First-principles data

| crystal | space group | system | method | remark | result |
|---|---|---|---|---|---|
| Nb2WAlC2 | P6_3mc, No. 186 | neutral Va_{C} defect (next to 3 Nb and 3 W), simulation box of 48 atoms | r2SCAN | - | average displacement of first-nearest-neighbor atoms away from the defect site -0.035 Å; maximum host-atom displacement 0.101 Å |
| Mg3Si2 | P4/mbm, No. 127 | neutral Kr_{i} defect, simulation box of 40 atoms | r2SCAN | - | DOS within ~0.4 eV of EF 0.266 states/eV per atom |
| NaCl-type AgF | - | (001) face, 12.2 Å thick film | r2SCAN | doubtful: it includes the strain energy of another functional's geometry | specific surface energy 0.33 J/m² |
| SnGe2 | I4_1/amd, No. 141 | (001) face, 9.0 Å slab, dangling bonds saturated with H | N12 | - | electron affinity 3.84 eV |
| Ru5Co3Ge2Si6 | P4mm, No. 99 | Ni_{Si} defect (site 4 of 6), with 16.7% nickel | AM05 | - | DOS within ~0.4 eV of EF 0.618 states/eV per atom; spin polarization ratio near the Fermi energy -12.63 %; highest spin moment of any atom 0.663 μB |
| Pt2Ni | I4/mmm, No. 139 | (100) face, 4.1 Å thick film | PBEsol | - | specific surface energy 2.42 J/m² |
| Sb10Se3 | R-3m, No. 166 | P_{Se} defect (6-fold site), sublattice concentration 1/12 | r2SCAN+D3(BJ) | - | energy of substitution 0.65 eV |
| In3Al2As3Sb2 | Imm2 | - | mBEEF | - | average electron effective mass 0.05 m_0 |
| Ca3PdAl3Ge2 | P-62m | (10-10) surface, 12.0 Å film | r2SCAN+SOC | - | DOS within ~0.2 eV of EF 0.513 states/eV per atom |
| MgSn3 | I4/mmm | - | PBEsol | - | DOS within ~0.4 eV of EF 0.501 states/eV per atom |
| Fr2AlSb2 | C2/c, No. 15 | neutral Al_{Sb} defect, 30-atom supercell, referenced to the pure elements | r2SCAN-L | doubtful: it includes the strain energy of another functional's geometry | defect formation enthalpy ΔHf 0.79 eV |
| δ′-Ti2N | - | Y_{Ti} defect, sublattice concentration 1/20 | r2SCAN | - | energy of substitution 1.54 eV |
| Hf2S | P-3m1, No. 164 | Zr_{Hf} defect, sublattice concentration 1/18 | TM | - | DOS within ~0.4 eV of EF 0.312 states/eV per atom |
| HfAuAl | P6_3/mmc, No. 194 | (11-20) face, 8.9 Å thick film | r2SCAN | - | work function 4.61 eV |
| La6As2SeS3 | C2/m, No. 12 | neutral Va_{La} defect (next to 2 As, 3 S and 1 Se), simulation box of 36 atoms | r2SCAN+SOC | - | DOS within ~0.4 eV of EF 0.379 states/eV per atom |
| KRhF6 | R-3m, No. 166 | (11-20) face, 7.5 Å thick film | PBEsol | - | net magnetic moment μ 0.25 μ_B/atom |
| Ba2Si | Pnma, No. 62 | (010) face, 5.3 Å thick film | PBEsol | - | work function 1.99 eV |
| Mg2NiAg | Fm-3m, No. 225 | (110) face, 11.1 Å thick film | LDA | - | DOS within ~0.2 eV of EF 0.445 states/eV per atom |
| IrPt2Al3 | I4/mmm, No. 139 | neutral Va_{Al} defect (next to 4 Al, 4 Ir and 4 Pt), 24-atom supercell, referenced to the pure elements | r2SCAN | - | defect formation enthalpy ΔHf 1.95 eV |
| Nb6MnAl | Pm-3, No. 200 | - | rMS-RPBEl | - | DOS within ~0.4 eV of EF 0.720 states/eV per atom |
| ordered HfS1.5Te0.5 | Pm, No. 6 | two-dimensional structure, 1L | rVV10 | doubtful | electron affinity 5.04 eV |
| Ba3MoO6 | C2/m, No. 12 | - | HSE06 | - | theoretical bandgap 3.37 eV |
| MgRhIn2 | Cmcm, No. 63 | neutral Mg_{Rh} defect, simulation box of 24 atoms | r2SCAN | - | DOS within ~0.4 eV of EF 0.376 states/eV per atom |
| YPt3As | I4mm | (100) surface, 6.0 Å film | PBEsol | - | DOS within ~0.2 eV of EF 0.513 states/eV per atom |